DFT results

[LDA] CaAl2Ge2 (P-3m1), Zn substituting for Al, 1 in 12: electronic density of states near the Fermi level (within about 0.4 eV) = 0.148 states/eV per atom
[PBEsol] cubic Cu2Na (Fd-3m), lead replacing sodium (Pb_Na), 1 in 8: electronic density of states near the Fermi level (within about 0.4 eV) = 0.319 states/eV per atom
[r2SCAN] IrCuAl4 (R-3m), Ag substituting for Ir, 1 in 4: electronic density of states near the Fermi level (within about 0.4 eV) = 0.356 states/eV per atom
[LDA] BaSrMoO4 (I4mm): electronic density of states near the Fermi level (within about 0.4 eV) = 0.363 states/eV per atom
[PBE] cubic Co3Pd (Pm-3m): electronic density of states near the Fermi level (within about 0.4 eV) = 1.075 states/eV per atom, spin polarization P close to the Fermi level = -74.66 %, highest spin moment of any atom = 1.897 Bohr magnetons, Drude plasma energy ħω_p averaged over directions = 6.598 eV, direction-averaged ρλ = 6.175 10⁻¹⁶ Ω m², mixing energy relative to Pd and Co in the Fm-3m structure = 52.16 meV/atom
[PW91] monoclinic Mo3N4W (Cm): electronic density of states near the Fermi level (within about 0.4 eV) = 0.382 states/eV per atom
[r²SCAN+rVV10] monoclinic GePt4Si3 (Pm): electronic density of states near the Fermi level (within about 0.4 eV) = 0.238 states/eV per atom
[r2SCAN] NiAs-type CuSn, neutral tin-on-copper antisite defect (Sn_Cu), 32-atom cell: electronic density of states near the Fermi level (within about 0.4 eV) = 0.355 states/eV per atom
[PBEsol] Pt4Ni4Ge3Si5 (Pm), Ga substituting for Pt (site 2 of 4), 25% Ga: electronic density of states near the Fermi level (within about 0.4 eV) = 0.343 states/eV per atom
[PBEsol] PtAu (P4/mmm) (remark: doubtful): electronic density of states near the Fermi level (within about 0.4 eV) = 0.807 states/eV per atom
[revPBE] Ni3S4 (I41/amd), Ga substituting for Ni (6-fold site), 1 in 12: electronic density of states near the Fermi level (within about 0.4 eV) = 0.558 states/eV per atom
[PBE] LiYGa4 (P-6m2): electronic density of states near the Fermi level (within about 0.4 eV) = 0.137 states/eV per atom
[LAK] hexagonal AlC2Ta3 (P63/mmc): electronic density of states near the Fermi level (within about 0.4 eV) = 0.158 states/eV per atom
[r2SCAN] HfZrTiN3 (P3m1), neutral N vacancy (next to 3 Ti and 3 Zr), 24-atom cell: electronic density of states near the Fermi level (within about 0.4 eV) = 0.375 states/eV per atom
[LDA] trigonal S2Se2TaW (P3m1), bromine replacing sulfur (Br_S) (next to 3 Ta), 1 in 8: electronic density of states near the Fermi level (within about 0.4 eV) = 0.253 states/eV per atom
[BLYP] orthorhombic C4Ta3Ti (Pmmm), hafnium replacing tantalum (Hf_Ta) (site 2 of 2), 1 in 12: electronic density of states near the Fermi level (within about 0.4 eV) = 0.307 states/eV per atom
[optB86b-vdW] hexagonal Cu6GaSn (P-6m2): electronic density of states near the Fermi level (within about 0.4 eV) = 0.302 states/eV per atom
[optB88-vdW] tetragonal AsCdCo (P4/nmm), neutral arsenic monovacancy (V_As), 24-atom cell: electronic density of states near the Fermi level (within about 0.4 eV) = 0.733 states/eV per atom, spin polarization P close to the Fermi level = -1.26 %, total spin moment per cell = 4.015 Bohr magnetons, highest spin moment of any atom = 0.572 Bohr magnetons
[r2SCAN] orthorhombic B4CoMn (Pmm2): electronic density of states near the Fermi level (within about 0.4 eV) = 0.274 states/eV per atom
[revPBE] body-centered cubic Mo: electronic density of states near the Fermi level (within about 0.4 eV) = 0.653 states/eV per atom
[r2SCAN] WVO4 (P21): electronic density of states near the Fermi level (within about 0.4 eV) = 0.393 states/eV per atom
[PBEsol] rhombohedral CNTiV (R3m): electronic density of states near the Fermi level (within about 0.4 eV) = 0.426 states/eV per atom
[r2SCAN] rock-salt TiN (Fm-3m): electronic density of states near the Fermi level (within about 0.4 eV) = 0.390 states/eV per atom
[PBE] cubic O6ReW (Fm-3m) (remark: doubtful): electronic density of states near the Fermi level (within about 0.4 eV) = 0.149 states/eV per atom
[GFN1-xTB (tight binding)] trigonal C4Si3Ta (P3m1), neutral tantalum monovacancy (V_Ta), 32-atom cell: electronic density of states near the Fermi level (within about 0.4 eV) = 0.285 states/eV per atom
[PBE] tetragonal Al6Ni5Rh (P4/mmm): electronic density of states near the Fermi level (within about 0.4 eV) = 0.428 states/eV per atom
[PBEsol] trigonal CuS2Zn (P3m1), neutral copper-on-zinc antisite defect (Cu_Zn), under +2% of biaxial strain in the (0001) plane, 36-atom cell: electronic density of states near the Fermi level (within about 0.4 eV) = 0.564 states/eV per atom
[r2SCAN] orthorhombic GeSiW (Pmmn), zirconium replacing tungsten (Zr_W) (next to 4 Ge and 6 Si), 25% Zr: electronic density of states near the Fermi level (within about 0.4 eV) = 0.231 states/eV per atom
[PBEsol] orthorhombic TaW (Cmmm): electronic density of states near the Fermi level (within about 0.4 eV) = 0.730 states/eV per atom
[r2SCAN] orthorhombic Co2FeO4 (Imma), manganese replacing cobalt (Mn_Co) (4-fold site), 25% Mn: electronic density of states near the Fermi level (within about 0.4 eV) = 0.242 states/eV per atom, spin polarization P close to the Fermi level = -4.76 %, total spin moment per cell = 18 Bohr magnetons, highest spin moment of any atom = 4.377 Bohr magnetons
[revPBE] tetragonal As4Ta5 (I4/m): electronic density of states near the Fermi level (within about 0.4 eV) = 0.354 states/eV per atom
[r2SCAN] L21 AlRu2Ti, neutral aluminum-on-ruthenium antisite defect (Al_Ru), 32-atom cell (remark: doubtful): electronic density of states near the Fermi level (within about 0.4 eV) = 0.518 states/eV per atom